DFT results

compound; symmetry; case; method; remark; result; experiment
GeMg2O6Si; R3, no. 146; neutral antisite silicon on the germanium sublattice (Si_Ge), 40 atoms per supercell, pure elements as reference; DFT (LDA); doubtful: it includes the strain energy of another functional's geometry; formation energy -2.8 eV; -
Pt19AuHg4P4; I4/mmm; -; DFT-PBEsol; -; density of states within about 0.4 eV of the Fermi level 0.418 states/eV per atom; -
CrGeTe3; -; 2D sheet; DFT-r2SCAN; -; largest spin moment on one atom 3.327 μB; -
LiO6SbSn2; R3, no. 146; substitutional niobium on the tin site (Nb_Sn) (site 1 of 2), 1 out of 6; rev-vdW-DF2; -; substitution energy -3.2 eV; -
ZrGeO4; I41/a; (001) surface, 10.7 Å film; HSE06@PBE; -; calculated band gap 5.6 eV; -
zinc-blende OZn; -; (110)-oriented surface, 8.2 Å thick; SevenNet-l3i5 (machine-learned potential); -; surface energy 0.9 J/m2; -
ordered Ta0.5Nb0.5P; Imm2, no. 44; -; PET-OMat-S+D3(BJ) (machine-learned potential); -; formation energy -1.0 eV/atom; -
GaInSSe; -; substitutional arsenic on the sulfur site (As_S) in a sheet, 1 out of 9; HSE06@PBE; doubtful; electron affinity 5.4 eV; -
B1 MgO; -; -; DFT (LDA); -; "calculated widest gap near the Fermi level 4.594 eV; calculated gap between filled and empty levels 4.594 eV"; band gap 7.8 eV (rock-salt, approximate)
As3In6P2Sb; Pm, no. 6; -; DFT-PBEsol; -; energy of mixing from In3PAs2 and In3PSb2 in the Pmm2 structure 6.497 meV/atom; -
HfZrN2; R-3m; (10-10) surface, 4.6 Å film; DFT-PBEsol; -; work function 3.9 eV; -
ZrTiH4; C2/m; neutral Ti vacancy, 24-atom cell; DFT-PBEsol; doubtful: the average over energy may be far from the value at the Fermi level itself, and can even change the other way; density of states within about 0.4 eV of the Fermi level 0.290 states/eV per atom; -
C49 HfSi2; Cmcm, no. 63; (001)-oriented surface, 7.3 Å thick; DFT-PBE; -; density of states within about 0.2 eV of the Fermi level 0.368 states/eV per atom; -
ordered In0.5Al1.5O3; R3, no. 146; -; DFT-PBEsol; -; "lattice constant a 4.963 Å; lattice constant c 13.32 Å"; -
FeMn2Ni; P4mm, no. 99; -; PET-OMat-S (machine-learned potential); without LO-TO splitting; highest zone-center phonon 260 cm-1; -
ordered Sn0.5Ge0.5Te; R3m, no. 160; substitutional antimony on the germanium site (Sb_Ge) (site 1 of 2), 1 out of 8; DFT-PBEsol; -; "lattice constant a 4.322 Å; lattice constant c 42.73 Å; mean distance from the doped site to its 6 nearest neighbours 3.072 Å; change in volume per atom 0.511 %"; -